DFT results

According to HSE06, Hg2Zn3S2Te3 (Imm2) (-2% uniaxial strain along [100]) has a calculated band gap of 0.6 eV.
At the BLYP level, SrPt2Hg3 (P6/mmm, #191) shows a calculated band gap of 0.0 eV.